LuAlH4F2 [I4/mmm] by DFT-PBEsol (remark: doubtful: the cell and its end members may not have kept one structure) -> energy of mixing from LuAlF6 and LuAlH6 in the Fm-3m structure 4.030 meV/atom